Calculated properties

Q: What does HSE06 give for an N dangling bond (backed by three Ga) near the interface of SiO2 on GaN(1-100) (1.0 Å into the GaN from interface 1) (remark: one site in one model; this method failed its lab check on Si and SiC)?
A: The ε(0/-1) − E_VBM, GaN is 1.41 eV.

Task: estimate the HSE06 result for nitrogen vacancy near the Al2O3/GaN(0001) interface (6.1 Å into GaN from interface 2, N-face GaN (000-1) / Al2O3, 4-fold Ga coordination) (remark: one site in one model; a metastable level; this method missed its lab check).
Answer: ε(+2/+1) − E_VBM, GaN 0.54 eV, conduction band minimum of GaN minus the (+2/+1) charge transition level 2.67 eV, thermodynamic transition level ε(+2/+1) relative to the valence band maximum of amorphous Al2O3 2.03 eV and conduction band minimum of amorphous Al2O3 minus the (+2/+1) charge transition level 3.40 eV

Task: estimate the HISS result for an N DB with three Ga back bonds near the Si3N4/GaN interfaces on the polar faces (Si3N4/GaN interface 2, nitrogen-polar (000-1) orientation of the GaN, 1.0 Å into the GaN) (remark: one site in one model; the same calculation in HSE06 failed its lab check on Si and SiC).
Answer: ε(0/-1) − E_VBM, GaN 1.76 eV